r2SCAN+rVV10 gives orthorhombic Cs₂KMgCl₅ (cesium potassium magnesium chloride) (Pmm2, orthorhombic) a net magnetic moment of 0.00 μB/atom. DFT (r2SCAN) gives trigonal silver iodide (AgI) (P321, trigonal) a net magnetic moment of 0.00 μB/atom. DFT-PBEsol predicts that SrAg2O4 (I41/a) has a net magnetic moment of 0.00 μB/atom. DFT (r2SCAN) gives hexagonal CsNaCuSe₃ (cesium sodium copper selenide) (P6̄2m, hexagonal) a net magnetic moment of 0.00 μB/atom. r2SCAN+rVV10 predicts that orthorhombic Cs₂O₃S₂Si₂ (Cmc2₁, orthorhombic) has a net magnetic moment of 0.00 μB/atom. DFT-PBEsol gives orthorhombic Nd(OH)₃·H₂O (Pnma, orthorhombic) (remark: 4f moments left out) a net magnetic moment of 0.00 μB/atom. r2SCAN+rVV10 predicts that CrO3 (R3) has a net magnetic moment of 0.00 μB/atom. DFT (r2SCAN) gives M-yttrium tantalate a net magnetic moment of 0.00 μB/atom. r2SCAN+U predicts that rhombohedral RbTiF₅ (rubidium titanium fluoride) (R3̄c, rhombohedral) has a net magnetic moment of 0.00 μB/atom. DFT (r2SCAN) predicts that orthorhombic NaLiMn₂Cl₆ (sodium lithium manganese chloride) (Pmn2₁, orthorhombic) has a net magnetic moment of 0.00 μB/atom. r2SCAN+D3 gives Ba4Zr4Te3Se9 (Pm) a net magnetic moment of 0.00 μB/atom. r2SCAN+rVV10 predicts that tetragonal rubidium indium diselenide (RbInSe₂) (I4̄m2, tetragonal) has a net magnetic moment of 0.00 μB/atom.